Simulation summary

PET-OMat-S (machine-learned potential) gives GeMg4O8Si in P3m1, no. 156 an average volume per atom of 11.1 Å3/atom. PBE predicts that AlAsGaSb in R3m, no. 160 (+2% (0001) biaxial strain) has an average volume per atom of 27.5 Å3/atom. PBEsol gives Sc2TiBiO6 in R3 (+1.6% biaxial strain in the (11-20) plane) an average volume per atom of 12.5 Å3/atom. LDA gives Al4AsN3 in P3m1, no. 156 an average volume per atom of 12.9 Å3/atom.